LDA run on Pb-substituted m-phase ZrO2 (P21/c) with a Pb cation fraction of 3.12% and a compensating O-vacancy fraction of 1.56%, stress-free, one quasi-random Zr31PbO63 cell (remark: not checked against measurements) finished: pseudocubic lattice parameter, shortest axis = 5.075 Å, intermediate axis length of the pseudocubic unit cell = 5.203 Å, largest pseudocubic lattice parameter = 5.235 Å
PBEsol run on vacancy-compensated Ca-doped HfO2 in the antipolar Pbca structure, 9.38% Ca on cation sites, 4.69% V_O on O sites, stress-free, one quasi-random Hf29Ca3O61 cell (remark: not checked against measurements) finished: pseudocubic lattice parameter, shortest axis = 5.047 Å, intermediate axis length of the pseudocubic unit cell = 5.108 Å, largest pseudocubic lattice parameter = 5.180 Å